Mg2Sc2Ag3Zn [P-4m2, No. 115], Cd_Mg, dopant: Cd, 25%
functional: r2SCAN+D3(BJ)
DOS near EF (about ±0.4 eV): 0.525 states/eV per atom

Cu2P, (111) film, about 12 Å thick, with Pd for the outermost Cu
functional: DFT-HSE06
DOS near EF (about ±0.2 eV): 0.407 states/eV per atom

Mg2HgZnTe4 [P-4m2, No. 115], In_Zn, 1 in every 4 substituted
functional: SevenNet-l3i5 (machine-learned potential)
energy of substitution: 0.45 eV

InAlBSb3 [Imm2, No. 44]
functional: r2SCAN+D3(BJ)
formation energy: 0.16 eV per atom

Mg2GeO4 [R-3]
functional: DFT-PBEsol
calculated Eg: 3.36 eV
expt.: Mg2GeO4 (spinel, Fd-3m): optical gap = 5.1 eV (film, spectroscopic ellipsometry)

La2InGaO6 [C2/m, No. 12]
functional: AM05
remark: doubtful: it includes the strain energy of another functional's geometry
formation energy: -2.58 eV per atom

Ga4Al2N3P3 [R3, No. 146]
functional: MS1
remark: doubtful: it includes the strain energy of another functional's geometry
formation energy: -0.41 eV per atom

Hf2Pt2S3Se5, As_S (site 1 of 3) in a sheet, 1 in every 9 substituted
functional: HSEsol
calculated largest gap near EF: 1.059 eV
calculated E_LUMO − E_HOMO: 1.059 eV
net spin magnetisation per cell: 1 μ_B
largest local magnetic moment (spin contribution): 0.333 μ_B

TaNb2C2 [R-3m], V substituting for Nb, 1 in 14
functional: HISS
DOS near EF (about ±0.4 eV): 0.295 states/eV per atom

Ga5Al2As6Sb [R3m, No. 160], neutral Sb_i, 42-atom host supercell, chemical potentials taken from the elemental phases
functional: SCAN+rVV10
remark: doubtful: it includes the strain energy of another functional's geometry
formation energy: 3.73 eV

IrCu, (110) film, about 8 Å thick ({110} on the underlying tetragonal axes)
functional: DFT-HSE06
calculated Eg: 0.00 eV

InAl4P2As3 [I-4m2, No. 119], Ti_In, 1 in every 5 substituted
functional: GW (G0W0@r2SCAN)
remark: doubtful
calculated largest gap near EF: 1.333 eV

Sn3Si2 [Cm], Al substituting for Si (next to 1 Si and 3 Sn), 1 in 12
functional: PET-OMat-S (machine-learned potential)
energy of substitution: -0.10 eV

ZrCoGa2 [Cmcm, No. 63], neutral N_i, 32-site supercell
functional: r2SCAN+rVV10
DOS near EF (about ±0.4 eV): 0.494 states/eV per atom

B3 MgSe, Mo_Mg, 1 in every 27 substituted
functional: DFT-r2SCAN
lattice constant a: 5.951 Å
average distance from the impurity site to the 4 nearest atoms: 2.619 Å
ΔV/V (per-atom volumes): 0.191 %

Sc2Hf2Co3 [R-3m, No. 166]
functional: DFT-PBEsol
DOS near EF (about ±0.4 eV): 0.650 states/eV per atom

BaSr2TeS2 [Cc, No. 9]
functional: DFT-r2SCAN
remark: doubtful
electron effective mass: 0.42 mₑ

TaMoN [R3m, No. 160]
functional: DFT-HSE06
calculated Eg: 0.00 eV

Ti2Cr2C3 [R-3m, No. 166]
functional: DFT-r2SCAN
formation energy: -0.23 eV per atom

PdAgSn2, (11-20)-oriented slab, ≈10 Å thick, Sn → Bi substitution at the outermost Sn sites
functional: DFT-PBEsol
DOS near EF (about ±0.2 eV): 0.418 states/eV per atom

CaZnAs (010) surface [C2/m, No. 12], 8.4 Å thick
functional: TM
ionization potential: 3.34 eV

ScHfZr2N [P2/m, No. 10], W_Zr, 1 in every 12 substituted
functional: HISS
DOS near EF (about ±0.4 eV): 0.624 states/eV per atom

GeC [P4_2/mnm, No. 136]
functional: GFN1-xTB (tight binding)
θD from elastic constants: 572.3 K

K2UO4 (001) surface [I4/mmm, No. 139], 13.2 Å thick
functional: r2SCAN+D3(BJ)-ATM
EA: 1.94 eV